HSE06 gives a neutral vacant Ni site (13-fold site) in Ni5Si2 (Cccm) (28-atom cell) a density of states within about 0.4 eV of the Fermi energy of 0.316 states/eV per atom.
r2SCAN gives a Cd-on-Ni substitution (site 2 of 2) in Ni2MgSbO6 (R3) (1 in 8) a length of lattice vector a of 5.104 Å, a c of 13.94 Å, a mean dopant-site bond length (CN = 6) of 2.266 Å and a lattice volume change on a per-atom basis of 2.733 %.
r2SCAN predicts that a Mn-on-Zn substitution in ZnBa2O3 (C2/c) (1 in 4) (remark: doubtful: differences from other cells or methods may come from unequal k-meshes, smearings or other settings) has a maximum local spin moment of 3.973 μ_B.
r2SCAN gives CoGe2(1 0 0) (C2/m) (3.6 Å film) (remark: doubtful) a density of states within about 0.2 eV of the Fermi energy of 0.659 states/eV per atom.
PBEsol+DMFT gives a neutral Ti vacancy (site 1 of 2) in Zr2Ti2CrN5 (I4mm) (50-atom cell) (remark: not the ground state) a highest long-lived on-site d-electron moment in the paramagnetic (PM) phase of 3.145 μ_B and an instantaneous d-shell moment (maximum over sites) of 3.387 μ_B.
PET-OMAD-S (machine-learned potential) predicts that Si at a substitutional site in Pt (Fm-3m) (1 in 27) has a substitution energy of -1.49 eV.
SevenNet-0 (machine-learned potential) predicts that a neutral native Zn interstitial in In2Zn3Ba2 (C2/m) (28-atom cell, from the pure elements) (remark: doubtful) has a formation energy E_f of 0.08 eV.
r2SCAN gives MoWGe2Si2 (Amm2) a calculated E_g of 0.00 eV.